Calculated properties

With r²SCAN, against HSE06's band edges, we obtain for the Ag(Ga) defect in Ag2Ga2S3Se [C2, monoclinic] a donor ionization energy of 1.74 eV, a depth of the defect's deepest level from the nearer band edge of 0.74 eV, a defect emission peak energy of 1.17 eV and a classical barrier for nonradiative carrier capture of 2.70 eV.

Calculations on Cr on Sn's site in rutile SnO2 [P42/mnm] with r²SCAN, against HSE06's band edges yield a donor ionization energy of 1.68 eV, an acceptor transition level relative to the valence band maximum of 2.20 eV, a depth of the defect's deepest level from the nearer band edge of 1.15 eV, a defect emission peak energy of 0.99 eV and a classical barrier for nonradiative carrier capture of 0.36 eV.

Calculations on V on Ti's site in MgTiN2 [R-3m] with r²SCAN, against HSE06's band edges yield a donor ionization energy of 0.25 eV, an acceptor transition level relative to the valence band maximum of 1.12 eV and a depth of the defect's deepest level from the nearer band edge of 0.25 eV.

Calculations on the P(i) defect in Al2CTe [I-42d, tetragonal] with r²SCAN, against HSE06's band edges yield a donor ionization energy of 0.15 eV and a depth of the defect's deepest level from the nearer band edge of 0.52 eV.

Calculations on the S(i) defect in ordered Ga0.5Al1.5O3 [P-1, triclinic] with r²SCAN, against HSE06's band edges yield a donor ionization energy of 3.58 eV, an acceptor transition level relative to the valence band maximum of 4.57 eV and a depth of the defect's deepest level from the nearer band edge of 2.18 eV.

With r²SCAN, against HSE06's band edges, we obtain for the Co(i) defect in tetragonal CdP2 a donor ionization energy of 1.44 eV, an acceptor transition level relative to the valence band maximum of 1.79 eV and a depth of the defect's deepest level from the nearer band edge of 0.70 eV.

With r²SCAN+rVV10, against HSE06's band edges, we obtain for interstitial C in Ge2As2Se5 [P-3m1] a donor ionization energy of 0.61 eV, an acceptor transition level relative to the valence band maximum of 0.14 eV and a depth of the defect's deepest level from the nearer band edge of 0.14 eV.

With r²SCAN+rVV10, against HSE06's band edges, we obtain for the Ni(i) defect in Ba2Cu2S3 [C2/m, monoclinic] a donor ionization energy of 0.94 eV, an acceptor transition level relative to the valence band maximum of 1.36 eV and a depth of the defect's deepest level from the nearer band edge of 0.57 eV.

With r²SCAN, against HSE06's band edges, we obtain for the O(i) defect in ordered In0.5Ga1.5O3 [P-1, triclinic] a donor ionization energy of 2.18 eV, an acceptor transition level relative to the valence band maximum of 2.63 eV and a depth of the defect's deepest level from the nearer band edge of 1.58 eV.

Calculations on the Cl(i) defect in Ag2HgS4Sn [Pmn2_1, orthorhombic] with r²SCAN+rVV10, against HSE06's band edges yield a donor ionization energy of 0.38 eV, an acceptor transition level relative to the valence band maximum of 0.66 eV and a depth of the defect's deepest level from the nearer band edge of 0.38 eV.

Calculations on the Cu(i) defect in O3SnTa [C2, monoclinic] with a hydrogen-like model (on r²SCAN's band mass) (remark: a hydrogen-like estimate) yield a donor ionization energy of 0.00 eV and a depth of the defect's deepest level from the nearer band edge of 0.01 eV.

Calculations on the Cu(Al) defect in Al17N3O21 [P1, triclinic] with r²SCAN, against HSE06's band edges yield a donor ionization energy of 4.93 eV, an acceptor transition level relative to the valence band maximum of 2.24 eV, a depth of the defect's deepest level from the nearer band edge of 2.24 eV, a defect emission peak energy of 2.67 eV and a classical barrier for nonradiative carrier capture of 1.86 eV.

With r²SCAN, against HSE06's band edges, we obtain for the Sr(Ca) defect in Ca2MgO3 [P-3m1, trigonal] a donor ionization energy of 5.22 eV and a depth of the defect's deepest level from the nearer band edge of 0.51 eV.

Calculations on Pt on In's site in SrIn2O4 [Pnma] with r²SCAN, against HSE06's band edges yield a donor ionization energy of 1.03 eV and a depth of the defect's deepest level from the nearer band edge of 1.03 eV.

Calculations on the Co(Si) defect in delta′-O3SiSr with r²SCAN, against HSE06's band edges yield a donor ionization energy of 5.71 eV, an acceptor transition level relative to the valence band maximum of 2.40 eV and a depth of the defect's deepest level from the nearer band edge of 2.40 eV.

Calculations on the As(Ge) defect in Ba5Ge2N6 [C2/c, monoclinic] with r²SCAN, against HSE06's band edges yield a donor ionization energy of 0.10 eV, an acceptor transition level relative to the valence band maximum of 2.16 eV and a depth of the defect's deepest level from the nearer band edge of 0.10 eV.

With r²SCAN, against HSE06's band edges, we obtain for the W(V) defect in O16P3VZn6 [P1, triclinic] a donor ionization energy of 1.34 eV, a depth of the defect's deepest level from the nearer band edge of 1.34 eV, a defect emission peak energy of 2.96 eV and a classical barrier for nonradiative carrier capture of 2.48 eV.

Calculations on Pd on Y's site in Y3BiO6 [R-3] with r²SCAN, against HSE06's band edges yield a donor ionization energy of 2.73 eV.

With r²SCAN, against HSE06's band edges, we obtain for the Sb(S) defect in Cd4OS3 [Pmn2_1, orthorhombic] a donor ionization energy of 0.78 eV and an acceptor transition level relative to the valence band maximum of 1.42 eV.

With r²SCAN, against HSE06's band edges, we obtain for the S(i) defect in pyrochlore Hf2La2O7 a donor ionization energy of 3.42 eV, an acceptor transition level relative to the valence band maximum of 3.22 eV and a depth of the defect's deepest level from the nearer band edge of 2.76 eV.

Calculations on the Cu(i) defect in 14H-CSi with a hydrogen-like model (on r²SCAN's band mass) (remark: a hydrogen-like estimate) yield a donor ionization energy of 0.07 eV and a depth of the defect's deepest level from the nearer band edge of 0.07 eV.

With r²SCAN+rVV10, against HSE06's band edges, we obtain for interstitial Cu in monoclinic GeP [C2/m] a donor ionization energy of 0.29 eV and a depth of the defect's deepest level from the nearer band edge of 0.29 eV.

Calculations on the Li(i) defect in zinc-blende CdSe [F-43m, cubic] with a hydrogen-like model (on r²SCAN's band mass) (remark: a hydrogen-like estimate) yield a donor ionization energy of 0.01 eV and a depth of the defect's deepest level from the nearer band edge of 0.01 eV.

With r²SCAN+rVV10, against HSE06's band edges, we obtain for the Bi(Se) defect in GeSc2Se4 [Fd-3m, cubic] a donor ionization energy of 1.06 eV, an acceptor transition level relative to the valence band maximum of 0.19 eV and a depth of the defect's deepest level from the nearer band edge of 0.19 eV.

With r²SCAN, against HSE06's band edges, we obtain for the Pd(Al) defect in cubic AlP a donor ionization energy of 1.59 eV, an acceptor transition level relative to the valence band maximum of 1.24 eV, a defect emission peak energy of 1.09 eV and a classical barrier for nonradiative carrier capture of 1.96 eV.

Calculations on Sn on Nb's site in NbSe2Cl2 [P-1] with r²SCAN+rVV10, against HSE06's band edges yield a donor ionization energy of 1.36 eV, an acceptor transition level relative to the valence band maximum of 1.17 eV and a depth of the defect's deepest level from the nearer band edge of 0.71 eV.

With r²SCAN, against HSE06's band edges, we obtain for the Ag(i) defect in X2-O5Sc2Si a donor ionization energy of 1.47 eV, an acceptor transition level relative to the valence band maximum of 4.95 eV and a depth of the defect's deepest level from the nearer band edge of 1.47 eV.

Calculations on the Ni(i) defect in Bi2O5Zr [Pnma, orthorhombic] with r²SCAN, against HSE06's band edges yield a donor ionization energy of 0.94 eV and a depth of the defect's deepest level from the nearer band edge of 0.94 eV.

Calculations on the Ag(Ca) defect in CaMo2O7 [P2_1, monoclinic] with r²SCAN, against HSE06's band edges yield a donor ionization energy of 4.02 eV, an acceptor transition level relative to the valence band maximum of 2.47 eV and a depth of the defect's deepest level from the nearer band edge of 2.47 eV.

Calculations on the Al(i) defect in In4O9Sc2 [P-3c1, trigonal] with a hydrogen-like model (on r²SCAN's band mass) (remark: a hydrogen-like estimate) yield a donor ionization energy of 0.02 eV and a depth of the defect's deepest level from the nearer band edge of 0.20 eV.

Calculations on the Cr(Ga) defect in CuAu-type In0.5Ga0.5As with r²SCAN+rVV10, against HSE06's band edges yield a donor ionization energy of 0.65 eV, an acceptor transition level relative to the valence band maximum of 0.62 eV and a depth of the defect's deepest level from the nearer band edge of 0.08 eV.

With r²SCAN, against HSE06's band edges, we obtain for the Sn(Nb) defect in CaNbO4 [P-1, triclinic] a donor ionization energy of 4.51 eV.